Computed values

PBEsol ΔSCF on HSE06 geometries gives a Ga atom (bonded to 4 N at 1.91 to 2.05 Å; 3.2 Å from the defect's centre; 4.3 Å into the GaN from the interface at the N face (000-1) of GaN) at a Ga vacancy (charge +3; 4.2 Å into the GaN from the interface at the N face (000-1) of GaN) in a stack of Al₂O₃/GaN(0001) interface (remark: atoms' shifts narrowly missed their lab check; one small model of the interface; the glass has partly ordered; atoms move off their sites) a total Ga 2p BE shift minus its initial-state part (ref. mean line inside defect-free GaN) of -0.06 eV.